In(101) on SiO2(100) (rutile structure) by r2SCAN+rVV10 (remark: this method failed a lab check: a work of adhesion's change between two substrates) → work of separation 0.26 J/m², work of adhesion (at most twice the metal's surface energy) 0.26 J/m², contact angle 119 degrees [lab value: In on SiO2: work of adhesion = 0.208 J/m² (429 K, liquid metal, in ultrahigh vacuum, sessile drop)]
YPO₄(100) (zircon structure)/Ag(001) interface by r2SCAN+rVV10 (remark: this method failed a lab check: a work of adhesion's change between two substrates) → work of separation 0.67 J/m², work of adhesion (at most twice the metal's surface energy) 0.67 J/m², contact angle 119 degrees
LaZn(100) [Pm3̄m]/Ba₃V₂O₈(011̄2) [R3̄m] by r2SCAN+rVV10 → shortest distance across 2.29 Å, interface dipole 0.93 eV
ZrSiO₄(100) (zircon structure)/NiAl(110) interface by r2SCAN+rVV10 (remark: this method failed its lab check) → work of separation 0.84 J/m², work of adhesion (at most twice the metal's surface energy) 0.84 J/m², contact angle 126 degrees
film of LaCuOS(101) [P4/nmm] on Y₂SiO₅(111̄) [C2/c] by r2SCAN+rVV10 with HSE06 band edges → valence offset (film less substrate) 3.12 eV, conduction offset (film less substrate) -0.58 eV
largely disordered Hf3Ru on amorphous Al2O3 with 2 O/nm² between them by r2SCAN meta-GGA (remark: a learned potential made the glass) → work function of the parted electrode 3.739 eV, unrelaxed work of separation 3.906 J/m²
LaGa2 on O-terminated diamond(110) by r2SCAN with HSE06 band edges (remark: this method failed its lab check) → electron barrier 3.71 eV, hole barrier 1.58 eV
Mo₅Si₃/Si(111) interface, with Sc segregated at the interface by r2SCAN with HSE06 band edges (remark: this method failed its lab check) → electron barrier 0.25 eV, hole barrier 0.86 eV